When a neutral Ag vacancy in Mg4Pt2Ag (R-3m) (28-atom cell) is calculated with vdW-DF2, the average DOS within approximately ±0.4 eV of the Fermi level is 0.322 states/eV per atom.

When the (1 1 0) face of Mn2RuSn (No. 216) (4.3 Å thick film) is calculated with LDA, the E_vac − E_F is 4.65 eV.

When a neutral Nb vacancy in Heusler NbCo2Al (Fm-3m) (32-atom cell) is calculated with HSE03, the average DOS within approximately ±0.4 eV of the Fermi level is 0.455 states/eV per atom, the M_tot per cell is 17.97 μ_B and the maximum local spin moment is 1.536 μ_B.

We ran LDA on the (1 1 0) face of La4YSe5 (No. 139) (11.9 Å thick film) (remark: doubtful: it includes the strain energy of another functional's geometry) and found that its specific surface energy is 0.69 J/m2.